DFT results

1. Ge (Fd-3m), C substituting for Ge at the (111) coherent twin boundary, q = 0, with respect to the same defect in the bulk: r2SCAN (VASP) (remark: not checked against measurements) site energy (1.2 Å from the fault's middle, in hexagonal stacking) 0.042 eV, site energy (2.1 Å from the fault's middle, in cubic stacking) -0.012 eV, site energy (4.5 Å from the fault's middle, in cubic stacking) 0.008 eV, site energy (5.3 Å from the fault's middle, in cubic stacking) -0.005 eV